Simulation summary

Within r2SCAN+rVV10, the etch step (*Ge)2GeF2 + HF(g) → (*Ge)GeF3 + *GeH (HF breaking the Ge-Ge back bond; once the site has reacted with 1 HF) on germanium (100) surface in the 2×1 reconstruction with one hydrogen atom at each end of every dimer (1.28 nm² supercell) (remark: its k-points omit Γ, so the gap may be too wide) is found to have a highest occupied level of the slab relative to the vacuum level before reaction of -5.26 eV and an E_LUMO (slab, before reaction, vs. vacuum) of -3.79 eV.
Within r2SCAN+rVV10, a full inhibitor layer of acetic acid (bound by AcOH + NH2* → C2H3O2* + NH3) on a-Si3N4 slab terminated by NH2 (4.3 nm⁻²) and NH (4.3 nm⁻²) (A = 1.16 nm², θ = 4.3 molecules nm⁻²) (remark: one patch of a glass that a learned potential made; the slab has a lower form) is found to have a highest occupied state of the slab referenced to the vacuum level of -5.24 eV and an energy of the slab's lowest empty electronic level with the vacuum level at zero of -1.26 eV.
Within r2SCAN+rVV10, the etch step (*NH)(*O)2SiF + HF(g) → (*NH)(*O)SiF2 + *OH (HF breaking the Si-O back bond; NH in place of one of the site's O neighbours) on α-cristobalite SiO2(101) with 4.9 single silanols per nm² (1.63 nm² cell) is found to have a highest occupied level of the slab relative to the vacuum level before reaction of -7.45 eV, an E_LUMO (slab, before reaction, vs. vacuum) of -1.46 eV and an outward dipole moment of the cell with the products adsorbed, relative to the unreacted surface of 0.26 e Å.
Within r2SCAN+rVV10, the etch step F2(g) → F (on a further Si and a further Si) + F (on the site's neighbour Si), with the surface's Si-Si parted (the first reaction of F2 near the C-Si back bond of (*Si)2(*SiF)CF; C in place of the reacting Si atom) on silicon (100) surface in the 2×1 reconstruction with one fluorine atom at each end of every dimer (1.18 nm² supercell) (remark: its k-points omit Γ, so the gap may be too wide) is found to have a highest occupied level of the slab relative to the vacuum level before reaction of -6.78 eV and an E_LUMO (slab, before reaction, vs. vacuum) of -5.40 eV.
An inhibitor layer of acetic acid (bound by AcOH + OH* → C2H3O2* + H2O) on wz-CoO(0001) with 5.7 bridging OH nm⁻², as a model of the native oxide on cobalt (A = 1.40 nm², θ = 0.7 molecules nm⁻²) was studied in r2SCAN+rVV10, where its highest occupied state of the slab referenced to the vacuum level equals -4.09 eV and its energy of the slab's lowest empty electronic level with the vacuum level at zero equals -3.15 eV.
The etch step *Al + *NH2 + HF(g) → *Al-F + NH3(g) (HF turning NH2 into NH3) on AlN(0001) with 75% of the top-layer Al atoms terminated by NH2 and 25% by NH3 (1.00 nm² supercell) was studied in r2SCAN+rVV10 (remark: one edge is a state of the slab's back; the polar slab has an unscreened field), where its highest occupied level of the slab relative to the vacuum level before reaction equals -5.24 eV, its E_LUMO (slab, before reaction, vs. vacuum) equals -2.39 eV, its vacuum-referenced energy of the slab's highest occupied state after reaction and desorption of any volatile product equals -5.24 eV and its E_LUMO of the reacted slab (E_vac = 0, any gas product removed) equals -2.59 eV.
Within r2SCAN+rVV10, a full inhibitor layer of pyridine (bound by pyridine + H* → C5H6N*) on amorphous TiO2 with 4.1 OH/nm² (A = 1.46 nm², θ = 1.4 molecules nm⁻²) (remark: one more molecule would fit; one patch of a glass that a learned potential made) is found to have a highest occupied state of the slab referenced to the vacuum level of -6.37 eV and an energy of the slab's lowest empty electronic level with the vacuum level at zero of -3.24 eV.
Within r2SCAN+rVV10, hydroxyl-terminated cubic bixbyite In2O3(111) carrying 3.4 bridging OH groups per nm², after 2.3 OH groups per nm² were each replaced by one F (surface unit cell of 1.78 nm²) is found to have an E_VBM − E_vac of the slab of -6.78 eV and a lowest empty electronic level of the slab, measured from vacuum of -5.00 eV.
fluorinated monoclinic HfO2(001) with 7.6 bridging F/nm², after adsorption of 7.6 HF/nm² (surface unit cell of 1.05 nm²) was studied in r2SCAN+rVV10 (remark: a rebuilt layer, which a real surface needn't reach; the starting surface has a lower form), where its E_VBM − E_vac of the slab equals -7.74 eV and its lowest empty electronic level of the slab, measured from vacuum equals -3.10 eV.
A full inhibitor layer of acetylacetone (enol) (bound by Hacac + OH* → C5H7O2* + H2O) on Cu2O(100) with 5.6 bridging OH per nm² (a model of copper's native oxide) (1.43 nm² cell, 2.8 molecules per nm²) was studied in r2SCAN+rVV10, where its highest occupied state of the slab referenced to the vacuum level equals -2.98 eV and its energy of the slab's lowest empty electronic level with the vacuum level at zero equals -1.91 eV.
The etch step (*Si)GeH3 → *SiH + GeH2(g) (GeH2 leaving; once the site has reacted with 2 H2) on Si0.5Ge0.5(100)-(2×1):H (one H per dimer atom) (Ge–H = 1.53/1.53/1.54 Å and Ge–Si = 2.39 Å at the reacting Ge before scission of its 1.53 and 2.39 Å bonds, 1.22 nm² supercell) was studied in r2SCAN+rVV10 (remark: its k-points omit Γ, so the gap may be too wide; one random arrangement of the alloy), where its highest occupied level of the slab relative to the vacuum level before reaction equals -5.09 eV and its E_LUMO (slab, before reaction, vs. vacuum) equals -3.30 eV.
The etch step SF4(g) → F (on 1 Ga) + SF3 (on 1 O) (SF4 breaking its S-F bond) on pristine amorphous InGaZnO4 (1.16 nm² supercell) was studied in r2SCAN+rVV10 (remark: one patch of a glass that a learned potential made), where its highest occupied level of the slab relative to the vacuum level before reaction equals -7.24 eV, its E_LUMO (slab, before reaction, vs. vacuum) equals -5.32 eV and its outward dipole moment of the cell with the products adsorbed, relative to the unreacted surface equals 0.05 e Å.
The etch step (*C)3SiH + HF(g) + HF(g) → (*C)3SiF + HF(g) + H2(g) (HF replacing H, with a second HF as the proton's relay) on H-terminated 4H-SiC(0001) (one H per surface Si atom) (0.98 nm² supercell) was studied in r2SCAN+rVV10 (remark: on the hexagonally stacked one of this polytype's two terraces), where its highest occupied level of the slab relative to the vacuum level before reaction equals -6.13 eV, its E_LUMO (slab, before reaction, vs. vacuum) equals -3.29 eV and its dipole change Δμ per cell along the outward surface normal (TS minus starting surface) equals -0.04 e Å.